Computed values

When hexagonal CrScC<sub>2</sub> in P6<sub>3</sub>/mmc, No. 194 is calculated with PBE, the volumetric mass density is 4.86 g/cm³, the formation energy ΔE<sub>cp</sub> relative to the most competing phases is -3 meV per atom, the cohesive energy is 6.35 eV per atom and the DOS at the Fermi level is 0.46 per eV per atom. When La2Ag2O5 in Pbam is calculated with r²SCAN, the volumetric mass density is 7.48 g/cm³, the formation energy ΔE<sub>cp</sub> relative to the most competing phases is 158 meV per atom, the cohesive energy is 5.10 eV per atom and the DOS at the Fermi level is 0.30 per eV per atom.